Calculated properties

When ZnCdSn2S2Cl4 (space group C2/m, monoclinic) is calculated with r²SCAN+rVV10, the formation enthalpy is -1.1 eV per atom.
When ZrSn2S2Se4 (space group Cm, monoclinic) is calculated with r²SCAN+D3(BJ), the a is 14.09 Å, the lattice parameter b is 3.755 Å, the lattice parameter c is 8.883 Å, the calculated density is 5.175 g/cm^3, the mean distance to the closest neighbouring atom is 2.629 Å and the cell angle beta (conventional cell) is 104.6 degrees.
When Hf3Zr3B3N2 (space group Cm, monoclinic) is calculated with r2SCAN, the calculated density is 9.090 g/cm^3, the mean distance to the closest neighbouring atom is 2.296 Å, the a is 5.820 Å, the lattice parameter b is 10.06 Å, the lattice parameter c is 5.760 Å and the cell angle beta (conventional cell) is 109.6 degrees.
We ran HSE06 on Sr4Mg2In6Al7Cd (space group Amm2, orthorhombic) (intermediate pair configuration) and found that its D(E) averaged from about 0.4 eV below to about 0.4 eV above E_F is 0.227 states/eV per atom.